First-principles data

wurtzite ZnO (P6₃mc), O vacancy defect (Vac(O)), charge +1, spin 1/2, about C3v symmetry, nucleus: Zn with 3 O at 1.93 to 1.94 Å, with the most spin, mean of 3 alike
functional: PBEsol on HSE06 geometries
remark: this charge is never the stable one; the isotropic part lacks core polarization
isotropic hyperfine coupling constant of ⁶⁷Zn: 63.5 MHz
⁶⁷Zn dipolar hyperfine coupling T (A∥ = a_iso + 2T): 4.75 MHz